DFT results

- Fe<sub>2</sub>STe in P2<sub>1</sub>/m, No. 11, two-dimensional (2D) nanosheet, 1L: PBE+D3(BJ) (remark: doubtful) DOS near E<sub>F</sub> (about ±0.2 eV) 0.609 states/eV per atom, electron spin polarization in an energy window around E<sub>F</sub> 25.60 %, maximum local spin moment 1.892 μB